crystal, symmetry, case, method, median free path (heat carriers) [nm], median speed (heat carriers) [km/s], median lifetime (heat carriers) [ps]
Cr₅B₃ (chromium boride), I4/mcm, absolute temperature 600 K, r²SCAN, 65, 4.8, 14
CaIn₂Se₄ (calcium indium selenide), Cccm, absolute temperature 300 K, r2SCAN+rVV10, 15, 1.8, 7.6